First-principles data

rev-vdW-DF2 on r2SCAN+rVV10 geometries predicts that the reaction Y-O + H2O → Y-OH + H-O of one molecule with one Y-O bond in Y<sub>2</sub>O<sub>3</sub> (amorphous) (at one 2.27 Å bond picked for a low product and as typical, with the attacked Y bonded to 7 O, and the leaving O to 4 Y at angles of 93°, 123° and 133° to the bond) (remark: barely checked against measurements; a learned potential made the glass; other bonds change too; probably about 0.2 eV too low, to judge by coupled cluster on molecules; the search is unsure in glasses with a metal; the attacked bond doesn't fully break) has a saddle-point energy (isolated molecule + pristine glass taken as zero) of 0.98 eV and a ΔE‡ relative to the molecule's lowest minimum beside the bond of 0.42 eV. ωB97M-V//r2SCAN+rVV10 predicts that the reaction O-H* + Ru(tmm)(CO)3 → O-Ru(CO)3(tmm·H)* (Ru(tmm)(CO)3 = tricarbonyl(trimethylenemethane)ruthenium) at a full inhibitor layer of trimethoxy(propyl)silane (bound by Si(nPr)(OMe)3 + H* → SiC5H13O2* + CH4O; 2.0 per nm²) on amorphous TiO2 with 4.1 OH per nm² (1.46 nm² cell) (remark: not checked against measurements; one patch of a glass that a learned potential made) has a TS energy relative to separated reactants of 1.39 eV, an activation energy E<sub>a</sub> referenced to the adsorbed state of 2.11 eV and a ΔE, separated reactants → adsorbed products of -0.17 eV. r2SCAN+rVV10 predicts that the reaction O-H* + Ru(EtCp)2 → O-Ru(EtCp)* + EtCpH (Ru(EtCp)2 = bis(ethylcyclopentadienyl)ruthenium) at a full inhibitor layer of ethanol (bound by EtOH + OH* → C2H5O* + H2O; 5.9 per nm²) on amorphous HfO<sub>2</sub> surface with an OH density of 6.7 nm⁻² (1.19 nm² surface unit cell) (remark: not checked against measurements; from a constrained structure, not a true saddle; one patch of a glass that a learned potential made) has a TS energy relative to separated reactants of 6.05 eV, an activation energy E<sub>a</sub> referenced to the adsorbed state of 6.83 eV and an inhibitor-induced shift in transition-state energy (inhibited minus uninhibited surface, each at its best site) of 5.38 eV. PBE0-D3(BJ) on r2SCAN+rVV10 geometries gives the reaction Si-C + HBr → Si-Br + H-C of one molecule with one Si-C bond in SiBCN (amorphous, 8 at% H, model formula Si<sub>28</sub>B<sub>24</sub>N<sub>54</sub>C<sub>8</sub>H<sub>10</sub>) (at one 1.93 Å Si–C linkage selected for a low-energy saddle point, target Si bonded to 3 N and 1 C, leaving C to 2 B and 2 Si, with Si–C–X angles of 95°, 112° and 129°) (remark: barely checked against measurements; the glass is a bond-switching model; this glass's gap and easiest reactions may be those of defects; probably about 0.2 eV too low, to judge by coupled cluster on molecules) a saddle-point energy (isolated molecule + pristine glass taken as zero) of 0.95 eV and a ΔE‡ relative to the molecule's lowest minimum beside the bond of 1.55 eV. r2SCAN+rVV10 gives the reaction Ru(tmm)(CO)3 → C7H5O3Ru* + H* (by C-H scission; Ru(tmm)(CO)3 = tricarbonyl(trimethylenemethane)ruthenium) at a full inhibitor layer of pentanenitrile (bound by BuCN → C5H8N* + ½ H2; 2.5 per nm²) on clean Ru(0001) surface (1.57 nm² surface unit cell) (remark: not checked against measurements) a TS energy relative to separated reactants of 0.36 eV, an activation energy E<sub>a</sub> referenced to the adsorbed state of 1.09 eV, an inhibitor-induced shift in transition-state energy (inhibited minus uninhibited surface, each at its best site) of 3.99 eV and a ΔE, separated reactants → adsorbed products of -0.09 eV. r2SCAN+rVV10 predicts that the reaction O-H* + HfCpCl3 → O-HfCl3* + CpH (HfCpCl3 = trichloro(cyclopentadienyl)hafnium) at a full inhibitor layer of acetic acid (bound by AcOH + OH* → C2H3O2* + H2O; 3.4 per nm²), less one molecule per cell, on amorphous SiO<sub>2</sub> surface with an OH density of 4.1 nm⁻² (1.45 nm² surface unit cell) (remark: not checked against measurements; one patch of a glass that a learned potential made; the slab has a lower form) has a TS energy relative to separated reactants of 0.39 eV, an activation energy E<sub>a</sub> referenced to the adsorbed state of 1.33 eV, an inhibitor-induced shift in transition-state energy (inhibited minus uninhibited surface, each at its best site) of 0.42 eV, a ΔE, separated reactants → adsorbed products of -0.87 eV and an energy of the separated products relative to the separated reactants of -0.68 eV. r2SCAN+rVV10 predicts that the reaction HfCl4 → HfCl3* + Cl* at a full inhibitor layer of ethanol (bound by EtOH → C2H5O* + ½ H2; 6.7 per nm²), less one molecule per cell, on bare TiN(100) (1.78 nm² cell) (remark: not checked against measurements; the top may be a constrained point on the way into the layer) has a TS energy relative to separated reactants of -0.38 eV and an inhibitor-induced shift in transition-state energy (inhibited minus uninhibited surface, each at its best site) of 1.66 eV. PBE0-D3(BJ) on r2SCAN+rVV10 geometries predicts that the reaction Si-F + H2 → Si-H + HF of one molecule with one Si-F bond in Si<sub>36</sub>F<sub>8</sub>O<sub>68</sub> model of FSG (SiOF) containing 7 atom % F (one representative scissile bond of 1.59 Å, first coordination shells: 1 F and 3 O around the attacked Si, 1 Si around the leaving F) (remark: barely checked against measurements; the glass is a bond-switching model; probably about 0.2 eV too low, to judge by coupled cluster on molecules) has a saddle-point energy (isolated molecule + pristine glass taken as zero) of 2.58 eV and a ΔE‡ relative to the molecule's lowest minimum beside the bond of 2.69 eV. rev-vdW-DF2//r2SCAN+rVV10 gives the reaction Hf(NMe2)4 → Hf(NMe2)3* + NMe2* (Hf(NMe2)4 = tetrakis(dimethylamido)hafnium) at a full inhibitor layer of hexafluoroacetylacetone (enol) (bound by Hhfac → C5HO2F6* + ½ H2; 2.7 per nm²), less one molecule per cell, on clean Cu(111) surface (1.48 nm² surface unit cell) (remark: not checked against measurements; the inhibitors move aside, over an unknown barrier) a TS energy relative to separated reactants of 1.00 eV, an activation energy E<sub>a</sub> referenced to the adsorbed state of 1.86 eV and a ΔE, separated reactants → adsorbed products of 0.71 eV. HSE06-D3(BJ)//r2SCAN+rVV10 gives the reaction RuO4 → RuO4* (in which the surface's Si-N bond parts) at a full inhibitor layer of methanesulfonic acid (bound by MeSO3H + NH2* → CH3SO3* + NH3; 3.4 per nm²), less one molecule per cell, on NH<sub>2</sub>/NH-terminated amorphous Si<sub>3</sub>N<sub>4</sub> (4.3 NH<sub>2</sub>/nm², 4.3 NH/nm²) (1.16 nm² surface unit cell) (remark: not checked against measurements; a structure isn't fully relaxed; from a constrained structure, not a true saddle; its edge-sharing tetrahedra may be unusually reactive; one patch of a glass that a learned potential made; the slab has a lower form) a TS energy relative to separated reactants of 2.82 eV, an activation energy E<sub>a</sub> referenced to the adsorbed state of 3.48 eV and an inhibitor-induced shift in transition-state energy (inhibited minus uninhibited surface, each at its best site) of 2.26 eV. rev-vdW-DF2//r2SCAN+rVV10 predicts that the reaction MoCl5 → MoCl4* + Cl* at a full inhibitor layer of butanethiol (bound by BuSH → C4H9* + S* + ½ H2; 2.7 per nm²), less one molecule per cell, on bare W(110) (1.48 nm² cell) (remark: not checked against measurements; an unconfirmed saddle) has a TS energy relative to separated reactants of -4.60 eV, an activation energy E<sub>a</sub> referenced to the adsorbed state of 0.60 eV and an inhibitor-induced shift in transition-state energy (inhibited minus uninhibited surface, each at its best site) of 1.54 eV. ωB97M-V//r2SCAN+rVV10 gives the reaction O-H* + SiH3Cl → O-SiH3* + HCl on amorphous Al<sub>2</sub>O<sub>3</sub> surface with an OH density of 7.2 nm⁻² (1.11 nm² surface unit cell) (remark: r2SCAN+rVV10 missed its lab check on barriers; a higher saddle may lie on the way; one patch of a glass that a learned potential made; other bonds change too; the saddle may be that of another motion; the slab has a lower form) a TS energy relative to separated reactants of -0.46 eV.